Q: What does the study of doping limits (r²SCAN, against HSE06's band edges) give for BaVN2 (Cmce)?
A: The n-type doping limit below the CBM is -0.451 eV.

Q: What does r2SCAN give for Sr₂Au₃Si (Cm)?
A: The average energy of a set of vacancies is 1.05 eV.

Task: estimate the r2SCAN result for the (110) surface of Sr3Al2O6 (P1).
Answer: surface energy σ 1.02 J m-2

Q: What does a hydrogen-like model (on r²SCAN+rVV10's band mass) give for a Cuᵢ center in Hg₂CdTe₃ (Cc) (remark: a hydrogen-like estimate)?
A: The donor ionization energy is 0.00 eV and the deepest defect level measured from the nearest band edge is 0.00 eV.

Q: What does r²SCAN+rVV10 give for Ta₄Ni₃ (P6/mmm)?
A: The formation energy per atom is -0.22 eV atom⁻¹.

Task: estimate the r2SCAN result for LaIrGeO (P4/nmm).
Answer: net magnetization 0.00 μB per atom

Task: estimate the r2SCAN result for Ti₄Sb₂O₁₁ (C2/c).
Answer: modulus of rigidity (G) 65 GPa and E 164 GPa

Q: What does RPBE give for Cu₃AsSe₃S (Cm) (remark: −0.85 eV and −1.16 eV on other faces)?
A: The RPBE adsorption energy of H relative to that of OH is -0.93 eV.